{"compound": "[Zn(OH)2(H2O)3] = [Zn(OH)3(H2O)]⁻ + H2O + H⁺ in water", "method": "DLPNO-CCSD(T)/CBS//B3LYP-D4 plus ωB97M-V/SMD solvation with no outer waters and a literature proton hydration energy", "remark": "the same calculation in ωB97M-V/SMD missed its lab check; the method's mean absolute error on like measurements is 4.4 log units", "dissociation constant (pKa, 25 °C)": 10.0}
{"compound": "m-HfO2(-111), clean before modification, with 6.9 O nm⁻² converted to 2 F each", "system": "reaction O(surface) + F2(g) → 2 F(surface) + 1/2 O2(g), in-plane supercell area: 1.31 nm2", "method": "r2SCAN+rVV10", "remark": "not checked against measurements", "integral reaction energy at this coverage, averaged from zero coverage [eV]": -5.06}